Computed values

When dissociation of adsorbed CH3I into CH3* and I* on Si-terminated t-WSi2(112) (tetragonal) is calculated with harmonic transition-state theory on rev-vdW-DF2 (remark: this method missed its lab check on barriers), the log10 of the rate constant of the forward reaction in s⁻¹ at 200 °C is 8.1, the log10 of the rate constant of the forward reaction in s⁻¹ at 300 °C is 8.8, the log10 of the rate constant of the forward reaction in s⁻¹ at 400 °C is 9.3, the log10 kb (s⁻¹ per site, unit coverages) at 300 °C is -9.7 and the log10 of the probability of reaction per surface impingement from the gas at 300 °C is -1.8.
When the loss of one H atom from adsorbed N₂H₄ to the Rh(111) surface, leaving NH₂NH* and H*, at a chlorine precoverage of 4.0 atoms per nm² (1.01 nm² cell) is calculated with harmonic transition-state theory on optB88-vdW//rev-vdW-DF2 (remark: the same calculation in rev-vdW-DF2 missed its lab check on clean surfaces' barriers), the log10 of the rate constant of the forward reaction in s⁻¹ at 200 °C is 3.6, the log10 of the rate constant of the forward reaction in s⁻¹ at 300 °C is 5.3, the log10 of the rate constant of the forward reaction in s⁻¹ at 400 °C is 6.5 and the log10 kb (s⁻¹ per site, unit coverages) at 300 °C is 5.2.
We ran harmonic transition-state theory on RPBE//rev-vdW-DF2 on the surface reaction MoO2Cl2_ads → MoO2Cl_ads + Cl_ads on Mo(321) with 10.8 × 10¹⁴ cm⁻² of preadsorbed O (slab area 1.11 × 10⁻¹⁴ cm² per cell) (remark: the layer rearranges into a higher form than its reference, and a lower one may exist; an adsorbed state may be short-lived; may be too fast, as any rise to the separated fragments isn't counted; further bonds break past the saddle) and found that its log10 of the rate constant of the forward reaction in s⁻¹ at 200 °C is 12.5, its log10 of the rate constant of the forward reaction in s⁻¹ at 300 °C is 12.6 and its log10 of the rate constant of the forward reaction in s⁻¹ at 400 °C is 12.6.
We ran harmonic transition-state theory on optB88-vdW//rev-vdW-DF2 on the reaction ScCpCl* → ScCl* + (Cp)* on Al/Sc-terminated Al3Sc(111) (remark: the same calculation in rev-vdW-DF2 missed its lab check on barriers; DFT didn't follow the whole path) and found that its log10 of the rate constant of the forward reaction in s⁻¹ at 200 °C is -5.0, its log10 of the rate constant of the forward reaction in s⁻¹ at 300 °C is -1.9, its log10 of the rate constant of the forward reaction in s⁻¹ at 400 °C is 0.3 and its log10 kb (s⁻¹ per site, unit coverages) at 300 °C is 6.9.
When SiClF* → SiCl* + F* on Ru/Si-terminated RuSi(110) with the CsCl structure is calculated with harmonic transition-state theory on RPBE//rev-vdW-DF2, the log10 of the rate constant of the forward reaction in s⁻¹ at 200 °C is 4.5, the log10 of the rate constant of the forward reaction in s⁻¹ at 300 °C is 5.9, the log10 of the rate constant of the forward reaction in s⁻¹ at 400 °C is 6.9 and the log10 kb (s⁻¹ per site, unit coverages) at 300 °C is 11.1.
When the decomposition of chemisorbed or physisorbed AlHI to surface-bound AlH and I on Al/Ni-terminated NiAl(110) is calculated with harmonic transition-state theory on optB88-vdW//rev-vdW-DF2 (remark: the same calculation in rev-vdW-DF2 missed its lab check on barriers), the log10 of the rate constant of the forward reaction in s⁻¹ at 200 °C is 10.7, the log10 of the rate constant of the forward reaction in s⁻¹ at 300 °C is 11.0, the log10 of the rate constant of the forward reaction in s⁻¹ at 400 °C is 11.2 and the log10 kb (s⁻¹ per site, unit coverages) at 300 °C is 11.1.
We ran harmonic transition-state theory on r2SCAN+rVV10//rev-vdW-DF2 on Br* + HI* → I* + HBr* on W(110) (remark: the same calculation in rev-vdW-DF2 missed its lab check on barriers) and found that its log10 of the forward rate constant in s⁻¹ at 200 °C, per site at unit coverages is 10.2, its log10 of the forward rate constant in s⁻¹ at 300 °C, per site at unit coverages is 10.6, its log10 of the forward rate constant in s⁻¹ at 400 °C, per site at unit coverages is 10.8 and its log10 kb (s⁻¹ per site, unit coverages) at 300 °C is 11.2.
We ran harmonic transition-state theory on r2SCAN+rVV10//rev-vdW-DF2 on CH3C(C)CH2_ad → CH3C(C)CH_ad + H_ad on Al-terminated γ-TiAl (110) (remark: the same calculation in rev-vdW-DF2 missed its lab check on barriers; the slab's lower magnetic state isn't used) and found that its log10 of the rate constant of the forward reaction in s⁻¹ at 200 °C is 6.8, its log10 of the rate constant of the forward reaction in s⁻¹ at 300 °C is 7.9, its log10 of the rate constant of the forward reaction in s⁻¹ at 400 °C is 8.6 and its log10 kb (s⁻¹ per site, unit coverages) at 300 °C is 3.1.
When the decomposition of chemisorbed or physisorbed SiH2Cl to surface-bound SiH2 and Cl on Co/Si-terminated CoSi2(110) is calculated with harmonic transition-state theory on RPBE//rev-vdW-DF2, the log10 of the rate constant of the forward reaction in s⁻¹ at 200 °C is 6.2, the log10 of the rate constant of the forward reaction in s⁻¹ at 300 °C is 7.4, the log10 of the rate constant of the forward reaction in s⁻¹ at 400 °C is 8.2 and the log10 kb (s⁻¹ per site, unit coverages) at 300 °C is 8.3.
We ran harmonic transition-state theory on RPBE//rev-vdW-DF2 on dissociation of adsorbed CH2CHCHCH2 into CH2CHCHCH* and H* on Si-terminated t-MoSi2(112) (tetragonal) and found that its log10 of the rate constant of the forward reaction in s⁻¹ at 200 °C is -4.2, its log10 of the rate constant of the forward reaction in s⁻¹ at 300 °C is -1.2, its log10 of the rate constant of the forward reaction in s⁻¹ at 400 °C is 0.9, its log10 kb (s⁻¹ per site, unit coverages) at 300 °C is 1.4 and its log10 of the probability of reaction per surface impingement from the gas at 300 °C is -7.5.
When the surface reaction CH3CH* → CH3C* + H* on the Si-terminated IrSi(011) surface (axes b < a < c) is calculated with harmonic transition-state theory on r2SCAN+rVV10//rev-vdW-DF2 (remark: the same calculation in rev-vdW-DF2 missed its lab check on barriers), the log10 of the rate constant of the forward reaction in s⁻¹ at 200 °C is 1.6, the log10 of the rate constant of the forward reaction in s⁻¹ at 300 °C is 3.6, the log10 of the rate constant of the forward reaction in s⁻¹ at 400 °C is 5.1 and the log10 kb (s⁻¹ per site, unit coverages) at 300 °C is 7.2.
When CH3CH2CH3* → CH3CH2CH2* + H* on the N-terminated ε-TaN(10-11) surface is calculated with harmonic transition-state theory on rev-vdW-DF2 (remark: this method missed its lab check on barriers), the log10 of the rate constant of the forward reaction in s⁻¹ at 200 °C is 9.4, the log10 of the rate constant of the forward reaction in s⁻¹ at 300 °C is 9.9, the log10 of the rate constant of the forward reaction in s⁻¹ at 400 °C is 10.3, the log10 kb (s⁻¹ per site, unit coverages) at 300 °C is 1.8 and the log10 of the probability of reaction per surface impingement from the gas at 300 °C is -0.5.
We ran harmonic transition-state theory on optB88-vdW//rev-vdW-DF2 on hydrogen loss from adsorbed CHCHCHCHCH (CHCHCHCHCH* → CHCHCHCCH* + H*) on the Ni/Si-terminated NiSi(010) slab with bulk axes b < a < c (remark: the same calculation in rev-vdW-DF2 missed its lab check on barriers; the surface itself rearranges) and found that its log10 of the rate constant of the forward reaction in s⁻¹ at 200 °C is 1.8, its log10 of the rate constant of the forward reaction in s⁻¹ at 300 °C is 3.9 and its log10 of the rate constant of the forward reaction in s⁻¹ at 400 °C is 5.4.
When surface decomposition of SiH2Cl2* to SiHCl2* + H* on the Si termination of TaSi2(10-12) is calculated with harmonic transition-state theory on RPBE//rev-vdW-DF2, the log10 of the rate constant of the forward reaction in s⁻¹ at 200 °C is 12.9, the log10 of the rate constant of the forward reaction in s⁻¹ at 300 °C is 13.0, the log10 of the rate constant of the forward reaction in s⁻¹ at 400 °C is 13.0, the log10 kb (s⁻¹ per site, unit coverages) at 300 °C is 9.9 and the log10 of the probability of reaction per surface impingement from the gas at 300 °C is -4.4.
We ran harmonic transition-state theory on rev-vdW-DF2 on Cl atom transfer from adsorbed SiHCl3 to the Si-terminated C54-TiSi2(111) surface, leaving SiHCl2* (remark: this method missed its lab check on barriers; an adsorbed state has a lower form, perhaps behind a barrier; a pose with a barely broken bond is lower; a lower path, on which other bonds change too, may exist) and found that its log10 of the rate constant of the forward reaction in s⁻¹ at 200 °C is 5.9, its log10 of the rate constant of the forward reaction in s⁻¹ at 300 °C is 6.9 and its log10 of the rate constant of the forward reaction in s⁻¹ at 400 °C is 7.7.
We ran harmonic transition-state theory on RPBE//rev-vdW-DF2 on the reaction Al(CH3)(Cp)* → Al(Cp)* + CH3* on Al-terminated Al3Ti(110) and found that its log10 of the rate constant of the forward reaction in s⁻¹ at 200 °C is 11.8, its log10 of the rate constant of the forward reaction in s⁻¹ at 300 °C is 12.0, its log10 of the rate constant of the forward reaction in s⁻¹ at 400 °C is 12.1 and its log10 kb (s⁻¹ per site, unit coverages) at 300 °C is 9.0.
When the dissociation of CH3NH* into CH2NH* and H* on the Si-terminated TiSi(210) surface (lattice parameters b < c < a) is calculated with harmonic transition-state theory on r2SCAN+rVV10//rev-vdW-DF2 (remark: the same calculation in rev-vdW-DF2 missed its lab check on barriers), the log10 of the rate constant of the forward reaction in s⁻¹ at 200 °C is 3.6, the log10 of the rate constant of the forward reaction in s⁻¹ at 300 °C is 5.2, the log10 of the rate constant of the forward reaction in s⁻¹ at 400 °C is 6.3 and the log10 kb (s⁻¹ per site, unit coverages) at 300 °C is 8.2.
When the splitting of surface-bound BH2OCH(CH2N(CH3)2)(CH3) into surface-bound BHOCH(CH2N(CH3)2)(CH3) and one hydrogen adatom on the (111) face of nickel is calculated with harmonic transition-state theory on rev-vdW-DF2 (remark: this method missed its lab check on barriers), the log10 of the rate constant of the forward reaction in s⁻¹ at 200 °C is 13.0, the log10 of the rate constant of the forward reaction in s⁻¹ at 300 °C is 13.1, the log10 of the rate constant of the forward reaction in s⁻¹ at 400 °C is 13.1, the log10 kb (s⁻¹ per site, unit coverages) at 300 °C is 9.1 and the log10 of the probability of reaction per surface impingement from the gas at 300 °C is 0.0.
When the reaction Ni(Me-amd)2* → Ni(CH3NC(CH2)NCH3)(Me-amd)* + H* on Si-terminated NiSi2(111) (Me-amd: N,N'-dimethylacetamidinate) is calculated with harmonic transition-state theory on optB88-vdW//rev-vdW-DF2 (remark: the same calculation in rev-vdW-DF2 missed its lab check on barriers), the log10 of the rate constant of the forward reaction in s⁻¹ at 200 °C is 2.7, the log10 of the rate constant of the forward reaction in s⁻¹ at 300 °C is 4.3, the log10 of the rate constant of the forward reaction in s⁻¹ at 400 °C is 5.5, the log10 kb (s⁻¹ per site, unit coverages) at 300 °C is 5.3 and the log10 of the probability of reaction per surface impingement from the gas at 300 °C is 0.0.
When the reaction Ru(dmpd)2* → Ru(dmpd)* + dmpd* on Ru(0001) (dmpd: 2,4-dimethylpentadienyl) is calculated with harmonic transition-state theory on rev-vdW-DF2 (remark: this method missed its lab check on barriers; the saddle is mainly another motion than the bond's breaking; further bonds break past the saddle), the log10 of the rate constant of the forward reaction in s⁻¹ at 200 °C is 4.8, the log10 of the rate constant of the forward reaction in s⁻¹ at 300 °C is 6.2, the log10 of the rate constant of the forward reaction in s⁻¹ at 400 °C is 7.3, the log10 kb (s⁻¹ per site, unit coverages) at 300 °C is -24.5 and the log10 of the probability of reaction per surface impingement from the gas at 300 °C is -1.6.
We ran harmonic transition-state theory on RPBE//rev-vdW-DF2 on the reaction Al(Me-amd)(C2H5)2* → Al(C2H5)2* + Me-amd* on Al-terminated RuAl(100) (Me-amd: N,N'-dimethylacetamidinate) and found that its log10 of the rate constant of the forward reaction in s⁻¹ at 200 °C is 9.5, its log10 of the rate constant of the forward reaction in s⁻¹ at 300 °C is 10.2, its log10 of the rate constant of the forward reaction in s⁻¹ at 400 °C is 10.7, its log10 kb (s⁻¹ per site, unit coverages) at 300 °C is 4.7 and its log10 of the probability of reaction per surface impingement from the gas at 300 °C is -13.0.
We ran harmonic transition-state theory on optB88-vdW//rev-vdW-DF2 on the loss of one H atom from adsorbed SiH(CH3)3 to the Co(0001) surface, leaving Si(CH3)3* and H* (remark: the same calculation in rev-vdW-DF2 missed its lab check on barriers; the path may rise further; it probably has a faster way to split; only an estimate, as no saddle converged) and found that its log10 of the rate constant of the forward reaction in s⁻¹ at 200 °C is 7.2, its log10 of the rate constant of the forward reaction in s⁻¹ at 300 °C is 7.9, its log10 of the rate constant of the forward reaction in s⁻¹ at 400 °C is 8.5, its log10 kb (s⁻¹ per site, unit coverages) at 300 °C is 1.4 and its log10 of the probability of reaction per surface impingement from the gas at 300 °C is -2.8.
We ran harmonic transition-state theory on RPBE//rev-vdW-DF2 on the reaction Mo((CH3)3CN)2(N(CH3)2)(NH3)* → Mo((CH3)3CN)2(N(CH3)2)* + NH3* on Mo/N-terminated β-Mo2N(001) (remark: the program warned about an electronic state; the barrier may be too low, as DFT didn't follow the whole path) and found that its log10 of the rate constant of the forward reaction in s⁻¹ at 200 °C is 10.3, its log10 of the rate constant of the forward reaction in s⁻¹ at 300 °C is 10.6, its log10 of the rate constant of the forward reaction in s⁻¹ at 400 °C is 10.9 and its log10 kb (s⁻¹ per site, unit coverages) at 300 °C is 2.6.
When the reaction SiH3Cl* → SiH2Cl* + H* on Si-terminated NbSi2(10-12) is calculated with harmonic transition-state theory on RPBE//rev-vdW-DF2, the log10 of the rate constant of the forward reaction in s⁻¹ at 200 °C is 13.0, the log10 of the rate constant of the forward reaction in s⁻¹ at 300 °C is 13.1, the log10 of the rate constant of the forward reaction in s⁻¹ at 400 °C is 13.1, the log10 kb (s⁻¹ per site, unit coverages) at 300 °C is 9.2 and the log10 of the probability of reaction per surface impingement from the gas at 300 °C is -1.8.
We ran harmonic transition-state theory on optB88-vdW//rev-vdW-DF2 on the reaction Ti(CH3)(NH3)Cp2* → Ti(CH3)(NH2)Cp2* + H* on N/Ti-terminated TiN(100) (remark: the same calculation in rev-vdW-DF2 missed its lab check on barriers) and found that its log10 of the rate constant of the forward reaction in s⁻¹ at 200 °C is 7.5, its log10 of the rate constant of the forward reaction in s⁻¹ at 300 °C is 8.4, its log10 of the rate constant of the forward reaction in s⁻¹ at 400 °C is 9.0 and its log10 kb (s⁻¹ per site, unit coverages) at 300 °C is 4.6.
When the loss of one H atom from adsorbed CH3N(CH)CH3 to the Ir(111) surface, leaving CH3N(CH)CH2* and H* is calculated with harmonic transition-state theory on optB88-vdW//rev-vdW-DF2 (remark: the same calculation in rev-vdW-DF2 missed its lab check on barriers), the log10 of the rate constant of the forward reaction in s⁻¹ at 200 °C is 4.0, the log10 of the rate constant of the forward reaction in s⁻¹ at 300 °C is 5.6, the log10 of the rate constant of the forward reaction in s⁻¹ at 400 °C is 6.7 and the log10 kb (s⁻¹ per site, unit coverages) at 300 °C is 4.1.
When Si3H8* → SiH3SiH2* + SiH3* on Si-terminated PtSi(011) (b < a < c) is calculated with harmonic transition-state theory on optB88-vdW//rev-vdW-DF2 (remark: the same calculation in rev-vdW-DF2 missed its lab check on barriers), the log10 of the rate constant of the forward reaction in s⁻¹ at 200 °C is 5.5, the log10 of the rate constant of the forward reaction in s⁻¹ at 300 °C is 6.7, the log10 of the rate constant of the forward reaction in s⁻¹ at 400 °C is 7.5, the log10 kb (s⁻¹ per site, unit coverages) at 300 °C is -6.2 and the log10 of the probability of reaction per surface impingement from the gas at 300 °C is -4.9.
We ran harmonic transition-state theory on optB88-vdW//rev-vdW-DF2 on the reaction Al(CH3CH(CH2)CH3)2(hfac)* → Al(CH3CH(CH2)CH3)(hfac)* + CH3CH(CH2)CH3* on Al-terminated θ-CuAl2(001) (hfac: hexafluoroacetylacetonate) (remark: the same calculation in rev-vdW-DF2 missed its lab check on barriers; further bonds break past the saddle) and found that its log10 of the rate constant of the forward reaction in s⁻¹ at 200 °C is 7.4, its log10 of the rate constant of the forward reaction in s⁻¹ at 300 °C is 8.4, its log10 of the rate constant of the forward reaction in s⁻¹ at 400 °C is 9.2, its log10 kb (s⁻¹ per site, unit coverages) at 300 °C is 4.4 and its log10 of the probability of reaction per surface impingement from the gas at 300 °C is 0.0.
When the reaction NCCHO* → HCO* + CN* on Cu(111) is calculated with harmonic transition-state theory on r2SCAN+rVV10//rev-vdW-DF2 (remark: the same calculation in rev-vdW-DF2 missed its lab check on barriers), the log10 of the rate constant of the forward reaction in s⁻¹ at 200 °C is 5.5, the log10 of the rate constant of the forward reaction in s⁻¹ at 300 °C is 6.8, the log10 of the rate constant of the forward reaction in s⁻¹ at 400 °C is 7.7, the log10 kb (s⁻¹ per site, unit coverages) at 300 °C is 5.6 and the log10 of the probability of reaction per surface impingement from the gas at 300 °C is -0.7.
When surface decomposition of AlCl2F* to AlClF* + Cl* on the Al termination of Al3Ta(110) is calculated with harmonic transition-state theory on r2SCAN+rVV10//rev-vdW-DF2 (remark: the same calculation in rev-vdW-DF2 missed its lab check on barriers), the log10 of the rate constant of the forward reaction in s⁻¹ at 200 °C is 5.2, the log10 of the rate constant of the forward reaction in s⁻¹ at 300 °C is 6.5, the log10 of the rate constant of the forward reaction in s⁻¹ at 400 °C is 7.5, the log10 kb (s⁻¹ per site, unit coverages) at 300 °C is 11.8 and the log10 of the probability of reaction per surface impingement from the gas at 300 °C is 0.0.
We ran harmonic transition-state theory on optB88-vdW//rev-vdW-DF2 on the reaction IrH(PF3)3* → Ir(PF3)3* + H* on Al/Ir-terminated IrAl(110) (remark: the same calculation in rev-vdW-DF2 missed its lab check on barriers) and found that its log10 of the rate constant of the forward reaction in s⁻¹ at 200 °C is 12.8, its log10 of the rate constant of the forward reaction in s⁻¹ at 300 °C is 12.9, its log10 of the rate constant of the forward reaction in s⁻¹ at 400 °C is 12.9 and its log10 kb (s⁻¹ per site, unit coverages) at 300 °C is 10.6.
When the reaction NH* → H* + N* on Sc/Si-terminated ScSi(010) (axes c < a < b) is calculated with harmonic transition-state theory on rev-vdW-DF2 (remark: this method missed its lab check on barriers; the program warned about an electronic state), the log10 of the rate constant of the forward reaction in s⁻¹ at 200 °C is 1.0, the log10 of the rate constant of the forward reaction in s⁻¹ at 300 °C is 3.2 and the log10 of the rate constant of the forward reaction in s⁻¹ at 400 °C is 4.7.